SrCo2As2 in I4/mmm; r²SCAN; ΔEf -0.61 eV/atom
HfTaPd6 in P4/mmm; r²SCAN; ΔEf -0.65 eV/atom
Ta2NbRe in Fm-3m; r²SCAN; ΔEf -0.28 eV/atom
monoclinic Y5Pt2 in C2/c; r²SCAN; ΔEf -0.86 eV/atom
cubic Zr4Ni2N in Fd-3m; r²SCAN; ΔEf -0.84 eV/atom
monoclinic YAlSe3 in P21/c; r2SCAN+rVV10; ΔEf -1.54 eV/atom
rhombohedral Tl2BaO2 in R-3m; r2SCAN+rVV10; ΔEf -1.55 eV/atom
monoclinic Sn3O4 in P21/c; r²SCAN; ΔEf -1.59 eV/atom